Computed values

Within PBEsol ΔSCF on r2SCAN+rVV10 geometries, a surface Mo atom (bonded to 10 Mo, and to Cl and Mo of the adsorbate; 0.1 Å above the adsorbate-free surface's top heavy atom) beside the adsorbed product of the step MoO2Cl* → MoO2* + Cl* (earlier: MoO2Cl2 dissociates at its bond to Cl) on clean (110) surface of molybdenum (0.89 nm⁻² coverage) (remark: its lab check passed, but had no case like this; the product may have lower forms) is found to have a BE(Mo 3d5/2) relative to the Fermi edge with single-line experimental calibration of 227.84 eV and a XPS chemical shift of Mo 3d5/2 from the substrate component of -0.06 eV.